compound  space group  case  functional  remark  result
gas-phase HI activation by RuCl₂(CO)₂ through oxidative addition to yield RuHCl₂I(CO)₂  -  -  PBE0-D3(BJ)//ωB97X-D3(BJ)  the same calculation in ωB97M-V missed its lab check on activation energies; one step's saddle wasn't found in DFT  ΔHTS (298 K, singlet, step 1 of 2, vs. separated reactants) 68.0 kJ/mol
amorphous Ga-Zn oxide (Ga:Zn = 1:1)  -  O atom (bonded to 1 Ga and 2 Zn; 3.28 Å from the defect) at an O vacancy holding one H (charge +1; as H on metal; the missing O was bonded to 1 Ga and 3 Zn; nearest metals Zn at 1.7 Å, Zn at 2.0 Å, Ga at 2.1 Å, Zn at 2.9 Å and Ga at 3.4 Å)  LAK on r2SCAN geometries  such values missed their lab check; a learned potential made the glass  oxygen-17 quadrupolar coupling C_Q 4.07 MHz
gas-phase ligand exchange BCl₃ + Si(CH₃)₃(N(CH₃)₂) → BCl₂N(CH₃)₂ + SiCl(CH₃)₃  -  -  PBE0-D3(BJ)//ωB97X-D3(BJ)  not checked against measurements  activation enthalpy at 298 K relative to the separated reactants on the singlet surface -4.4 kJ/mol
isolated La⁰–Pb⁰ atom pair  -  lowest electronic state found, relative to the separate atoms  scalar-relativistic CCSD(T)  not checked against measurements  E_int at R = 0.45 Å 6777.6 eV; E_int at R = 0.5 Å 4928.9 eV; E_int at R = 0.6 Å 2722.5 eV; E_int at R = 0.7 Å 1580.1 eV; E_int at R = 0.9 Å 608.3 eV; E_int at R = 1 Å 387.9 eV
vitreous InGaZnO₄  -  one Ne atom, at one cell's bottleneck, in a ring of 2 Ga, 3 In, 1 Zn and 6 O atoms, centred 1.75 Å from the nearest atom of the undisturbed glass, closest contact Ne to O 2.27 Å  r2SCAN on r2SCAN+rVV10 geometries  not checked against measurements; a learned potential made the glass; bonds of the glass change; a lower path may be missing  activation energy for permeation, from the gas phase to the top of the easiest path through the glass 2.64 eV; migration energy Em (deepest site to the peak of the lowest-barrier path across the glass) 1.91 eV
anatase-structured TiO₂–SiO₂ ordered as a (001) superlattice  -  2 and 1 cation planes in turn, stress-free, space group C2/c, the ideal anatase cell's axes a ≤ b, single domain at 0 K and fixed strain  LDA  the same calculation in r2SCAN+rVV10 missed its lab check  directionally averaged static relative permittivity εr 16.1; static dielectric constant along the stacking direction 12.8; a-axis static dielectric constant 17.7; b-axis static dielectric constant 17.7; static permittivity parallel to the c axis 12.9
short-circuited RuO₂(100)/Hf₀.₅Zr₀.₅O₂(001)/RuO₂(100) capacitor with a polar Pca2_1 film and O-terminated electrodes  -  8 cation planes thick, ordered alloy, rutile RuO2 strained to fit the film, abrupt single-domain model, polarization counted from cubic fluorite, with 1/2 O added and 1/2 H added for each outermost cation at its top interface, polarized away from the top interface  LDA on r2SCAN+rVV10 geometries  not checked against measurements; sensitive to spin; the film became distorted at an interface; sensitive to spin in the reference capacitor; the reference film became distorted at an interface  change in conduction band offset at the top electrode relative to the stoichiometric interface 0.12 eV
zinc-blende InP  F-43m  P on In's site next to interstitial H, charge +1, C3v symmetry, local vibrational mode: the 8th highest of 9 found about its light atoms, in a phonon gap  r²SCAN  further local modes may be missing  fraction of the mode's kinetic energy localized on the defect's P atom 0.51; weight in the mode's kinetic energy distribution (KED) of a single P at 2.27 Å from the defect P, highest of 3 such atoms 0.08; weight in the mode's kinetic energy distribution (KED) of a single P at 2.27 Å from the defect P, 2nd highest of 3 such atoms 0.07; weight in the mode's kinetic energy distribution (KED) of a single P at 2.27 Å from the defect P, 3rd highest of 3 such atoms 0.07; mode kinetic energy fraction on the top contributor of 3 nearby In atoms 0.06; fraction of the mode's kinetic energy on a nearby In atom (2nd largest contribution among 3 such atoms) 0.06